Simulation summary

crystal & system & functional & remark & work function [eV] \\
\hline
WReS3Se & sheet, -1.5% uniaxial strain in its plane, at right angles to a shortest lattice vector & PBE & doubtful & 4.4 \\